Computed values

compound, symmetry, theory, formation energy [eV per atom]
TiNbZrN3, No. 182, rSCAN, -1.46